{"compound": "diffusion of the pair of substitutional Co and a vacancy on Ni sites along the Σ3 (111)[1-10] symmetric tilt grain boundary in CsCl-type NiAl", "method": "RPBE", "remark": "not checked against measurements", "segregation energy from the same defect in bulk NiAl (negative if bound) [eV]": -0.17}